Cr5B3 (space group I4/mcm)
functional: r2SCAN meta-GGA
density: 6.73 g/cm³
energy above competing phases: 39 meV/atom
cohesive energy: 4.78 eV/atom
states at Fermi level: 0.70 per eV per atom